First-principles data

SOGGA run on Ir2ZnGe in Fm-3m finished: ΔHf = -0.23 eV atom⁻¹